Simulation summary

crystal & symmetry & case & theory & result \\
\hline
GaGeTe & R$\bar{3}$m, #166 & temperature: 600, doping: 20 & DFT-r2SCAN & dual-sign Seebeck coefficient at 600 K 0 μV K⁻¹ \\
HgO$_{2}$ & C2/m, #12 & - & DFT-r2SCAN & dual-sign Seebeck coefficient at 600 K 0 μV K⁻¹; n-type N$_{v}$*K* at 600 K and a carrier density of 10²⁰ cm⁻³ 1.8; Fermi surface complexity factor at 600 K for a hole concentration of 10²⁰ cm⁻³ 2.3 \\
tetradymite-type Sb$_{2}$Te$_{2}$Se & - & temperature: 600, doping: 20 & DFT-r2SCAN & dual-sign Seebeck coefficient at 600 K 0 μV K⁻¹; n-type S²σ along the optimal axis normalised to the polycrystalline value 1.16 \\
TiSe$_{3}$ & Cmcm, #63 & temperature: 600, doping: 21 & DFT-r2SCAN & dual-sign Seebeck coefficient at 600 K 59 μV K⁻¹ \\
NiHfS$_{2}$ & P3m1, #156 & temperature: 600, doping: 21 & DFT-r2SCAN & dual-sign Seebeck coefficient at 600 K 0 μV K⁻¹ \\
Cu$_{2}$SiS$_{3}$ & Imm2, #44 & temperature: 600, doping: 20 & DFT-r2SCAN & dual-sign Seebeck coefficient at 600 K 48 μV K⁻¹; PF(best axis)/PF(polycrystal) for hole doping 2.16 \\
PdBr$_{2}$ & Pnnm, #58 & temperature: 600, doping: 21 & DFT-r2SCAN & dual-sign Seebeck coefficient at 600 K 0 μV K⁻¹ \\
Cu$_{2}$ZnSnSe$_{4}$ & Pmm2, #25 & temperature: 600, doping: 20 & DFT-r2SCAN & dual-sign Seebeck coefficient at 600 K -31 μV K⁻¹ \\
PbTe & P63/mmc & temperature: 600, bands: hse06, doping: 20 & Boltzmann transport in two models of scattering (r2SCAN's bands fitted to HSE06's, with spin-orbit coupling) & dual-sign Seebeck coefficient at 600 K -39 μV K⁻¹ \\
Y$_{2}$SiCl$_{2}$ & P$\bar{3}$m1, #164 & - & Boltzmann transport in two models of scattering (r2SCAN's bands fitted to HSE06's, with spin-orbit coupling) & dual-sign Seebeck coefficient at 600 K -189 μV K⁻¹ \\